rev-vdW-DF2//r²SCAN+rVV10 predicts that the reaction MoO2Cl2 → MoOCl2* + O* at a full inhibitor layer of butanethiol (bound by BuSH → C4H9S* + ½ H2; 6.1 per nm²) on clean cobalt (0001) surface (surface cell area 1.47 nm²) (remark: not checked against measurements; the inhibitors move aside, over an unknown barrier; the top may be a constrained point on the way into the layer) has an E_TS − E(separated reactants) of 2.32 eV and a change in transition-state energy due to the inhibitor (inhibited − uninhibited, most favorable site on each) of 3.79 eV.
rev-vdW-DF2//r²SCAN+rVV10 gives the reaction [C5H7O2]* + HfI4 → I* + [C5H7O2]HfI3 at a full inhibitor layer of acetylacetone (enol) (bound by Hacac + NH2* → C5H7O2* + NH3; 3.4 per nm²), less one molecule per cell, on amorphous Si3N4 with 4.3 NH2 and 4.3 NH per nm² (1.16 nm² cell) (remark: not checked against measurements; its edge-sharing tetrahedra may be unusually reactive; one patch of a glass that a learned potential made; the slab has a lower form) an E_TS − E(separated reactants) of 0.63 eV, an activation barrier from the adsorbed state of 2.07 eV, a ΔE_rxn (separated reactants → adsorbed products) of -1.21 eV and a ΔE_rxn (separated reactants → separated products) of -0.46 eV.
optB88-vdW//r²SCAN+rVV10 gives the reaction [C6H5S]* + Ru(tmm)(CO)3 → [C6H5S]Ru(tmm)(CO)2* + CO (Ru(tmm)(CO)3 = tricarbonyl(trimethylenemethane)ruthenium) at a full inhibitor layer of benzenethiol (bound by PhSH → C6H5S* + ½ H2; 2.8 per nm²), less one molecule per cell, on pristine (100) surface of TiN (surface cell area 1.78 nm²) (remark: not checked against measurements; an unconfirmed saddle) an E_TS − E(separated reactants) of 0.43 eV.
r²SCAN+rVV10 gives the reaction Mo(cht)(CO)3 → Mo(cht)(CO)2* + CO* (Mo(cht)(CO)3 = tricarbonyl(cycloheptatriene)molybdenum) at a full inhibitor layer of 3-hexyne (bound by hexyne → C6H9* + ½ H2; 3.4 per nm²) on bare W(110) (1.48 nm² cell) (remark: not checked against measurements; an unconfirmed saddle) an E_TS − E(separated reactants) of 1.27 eV, an activation barrier from the adsorbed state of 1.90 eV and a change in transition-state energy due to the inhibitor (inhibited − uninhibited, most favorable site on each) of 7.35 eV.
HSE06-D3(BJ)//r²SCAN+rVV10 predicts that the reaction [C7H5O2]* + Ru(EtCp)2 → EtCp* + [C7H5O2]Ru(EtCp) (Ru(EtCp)2 = bis(ethylcyclopentadienyl)ruthenium) at a full inhibitor layer of benzoic acid (bound by PhCOOH + OH* → C7H5O2* + H2O; 0.7 per nm²) on methylated amorphous SiO2 (a model of SiOCH), with 2.8 Si-CH3 and 1.4 OH per nm² (1.45 nm² cell) (remark: not checked against measurements; a higher saddle may lie on the way; from a constrained structure, not a true saddle; one patch of a glass that a learned potential made; the slab may have a lower form) has an E_TS − E(separated reactants) of 3.42 eV and an activation barrier from the adsorbed state of 4.34 eV.
RPBE//r²SCAN+rVV10 gives the reaction MoOF4 → MoF4* + O* (with further changes of bonds) on bare C54-phase TiSi2(001) (surface cell area 1.57 nm²) (remark: r2SCAN+rVV10 missed its lab check on barriers; a higher saddle may lie on the way; a lower path may exist; its electronic state is in doubt; other bonds change too; the slab has a lower form) an E_TS − E(separated reactants) of -2.53 eV and a greatest barrier out of a local minimum on the reaction path of 0.12 eV.
optB88-vdW//r²SCAN+rVV10 predicts that the reaction [C2F3O2]* + HfCp(NMe2)3 → NMe2* + [C2F3O2]Hf(C5H5)(NMe2)2* (HfCp(NMe2)3 = (cyclopentadienyl)tris(dimethylamido)hafnium) at a full inhibitor layer of CF3COOH (bound by CF3COOH → C2O2F3* + ½ H2; 6.3 per nm²) on clean ruthenium (0001) surface (surface cell area 1.57 nm²) (remark: not checked against measurements; a surface atom is drawn up, over an unknown barrier; from a constrained structure, not a true saddle; its electronic state is in doubt) has an E_TS − E(separated reactants) of 7.15 eV.
PBE0-D3(BJ) on r²SCAN+rVV10 geometries predicts that the reaction Si-CH3 + CH3OH → Si-OCH3 + CH4 of one molecule with one Si-CH3 bond in low-k organosilicate glass (SiCOH) with a 2:3 CH3:Si ratio (Si27C18O45H54 supercell) (site selected as typical, Si–C distance 1.83 Å, first shell of 3 O and 1 C for the attacked Si, 3 H and 1 Si for the leaving C, Si–C–neighbor angles 108°, 111°, 113°) (remark: barely checked against measurements; the glass is a bond-switching model; probably about 0.2 eV too low, to judge by coupled cluster on molecules) has a TS energy (relative to the isolated molecule and bare glass) of 1.90 eV and a ΔE‡ relative to the molecule's lowest minimum beside the bond of 1.88 eV.